First-principles data

Calculations on vacancy-ordered double perovskite Rb<sub>2</sub>SnBr<sub>6</sub>(111) (No. 225) (thickness t = 6.1 Å) with DFT-r2SCAN yield an ionization potential of 6.69 eV.
With DFT-PBE, we obtain for InGa<sub>2</sub>As<sub>2</sub>Bi(11-20) (No. 156) (thickness t = 4.3 Å) a mean distance to the nearest neighbour of 2.547 Å, a distance between the film's outermost nuclei of 3.424 Å and a shortest distance between two atoms of 2.445 Å.
Calculations on a neutral C interstitial in Zr2Al (I4/mcm) (under -0.8% of biaxial strain in the (001) plane, 24-atom cell, Zr-rich) with DFT-PBEsol yield a defect formation energy of -0.44 eV.
With DFT-r2SCAN, we obtain for Sb<sub>Si</sub> in pyrite-type SiP<sub>2</sub> (1/8 substitution) a density of states within about 0.4 eV of the Fermi level of 0.114 states/eV per atom.
With DFT-PBE, we obtain for W<sub>2</sub>CuAl<sub>5</sub> (No. 123) a density of states within about 0.4 eV of the Fermi level of 0.156 states/eV per atom.
With DFT-PBEsol, we obtain for YSc<sub>5</sub>GaN<sub>7</sub> (No. 8) a lattice constant a of 10.55 Å, a lattice constant b of 3.179 Å, a lattice constant c of 9.645 Å and a β of the conventional cell of 96.75 °.
Calculations on a neutral Ta vacancy in TaNbCN (R3m) (28-atom cell, from the pure elements) with DFT-PBE yield a defect formation energy of 1.89 eV.
With PET-OMat-S (machine-learned potential), we obtain for ordered Si<sub>0.25</sub>Ge<sub>0.75</sub>O<sub>2</sub> (No. 5) a volume of 15.5 Å³ per atom.